| Compound | System | Theory | Remark | Energy of the final state relative to the neutral dangling bond alone, H2 in the gas and a hole at the valence edge of 4H-SiC [eV] |
|---|---|---|---|---|
| Si_3≡C• defect near the interface of SiO2 on the polar faces of 4H-SiC | 0.8 Å into the 4H-SiC from interface 2, the C face, (000-1), of 4H-SiC against SiO2, total charge +1, reaction: among the atoms of C-H + H in a bond of the channel, a step that breaks C-H and Si-H and forms C-H and C-Si | HSE06 | one path at one site in one model; the products have a lower arrangement; this method missed its lab check | -1.86 |